Simulation summary

1. PtAl2 (No. 225), bound F–vacancy pair, with the vacancy on the Pt site,, F in 2-fold Al coordination: r2SCAN+rVV10 on rescaled r2SCAN geometries (remark: not checked against measurements; a lower, broken-up form of the interstitial isn't counted) binding energy Eb between the vacancy and the F interstitial (zero-point vibrations omitted, positive if binding is favourable) 2.39 eV, F–vacancy binding energy (relative to interstitial F, positive for attraction, with r2SCAN ZPE correction) 2.40 eV
2. Ni3Al (Pm-3m), F trapped at a vacancy of Ni, F next to 1 Al and 2 Ni: PBEsol on rescaled r2SCAN geometries (remark: not checked against measurements; run without spin, though r2SCAN would give the crystal moments) binding energy Eb between the vacancy and the F interstitial (zero-point vibrations omitted, positive if binding is favourable) 2.55 eV, F–vacancy binding energy (relative to interstitial F, positive for attraction, with r2SCAN ZPE correction) 2.59 eV
3. Ni2Si (No. 62), bound F–vacancy pair, with the vacancy on the Ni site,, energetically most favorable Ni site, F adjacent to 1 Si: r2SCAN+rVV10 on rescaled r2SCAN geometries (remark: not checked against measurements) binding energy Eb between the vacancy and the F interstitial (zero-point vibrations omitted, positive if binding is favourable) 2.01 eV, F–vacancy binding energy (relative to interstitial F, positive for attraction, with r2SCAN ZPE correction) 2.01 eV
4. Mo3Si (Pm-3n), F trapped at a vacancy of Mo, F next to 3 Mo and 3 Si: PBEsol on rescaled r2SCAN geometries (remark: not checked against measurements) binding energy Eb between the vacancy and the F interstitial (zero-point vibrations omitted, positive if binding is favourable) 3.40 eV, F–vacancy binding energy (relative to interstitial F, positive for attraction, with r2SCAN ZPE correction) 3.42 eV